Simulation summary

Task: estimate the r2SCAN + one-dimensional multiphonon theory with HSE06 coupling result for a magnesium dopant on a hafnium site paired with a hydrogen interstitial in baddeleyite-type HfO₂ (net spin moment: 1 μB for charge -2, 0 μB for charge -3, metastable defect configuration for charge -2) (remark: one charge is never the lowest (negative U); the pair isn't bound at some charges; one vibration describes it poorly; such values missed their lab check badly, and real capture can be far faster).
Answer: direct MPE electron capture cross section at 300 K (initial charge -2) 2.3e-22 cm²

Q: What does r2SCAN+rVV10 give for the reaction GaCl3(g) → GaCl2* + Cl* (dissociative adsorption; GaCl2 goes to the As atom and Cl to the In atom) at a threefold atom at the trench's edge and the dimer atom that it bears (bare In and bare As) on clean InAs(001) beta2(2x4) (surface supercell of 2.96 nm²)?
A: The zero-point vibrational energy (ZPVE) correction to the barrier height, measured from the adsorbed state is -0.01 eV, the zero-point energy correction to the transition-state energy relative to the separated reactants is 0.01 eV, the change in the pre-reaction adsorption energy on including ZPE is 0.02 eV and the change in zero-point energy from the separated reactants to the product is 0.01 eV.